{"compound": "GaAlIn₃BAs₆", "space_group": "Cm, no. 8", "method": "PET-OMat-S+D3(BJ) (machine-learned potential)", "E_f [eV/atom]": -0.09}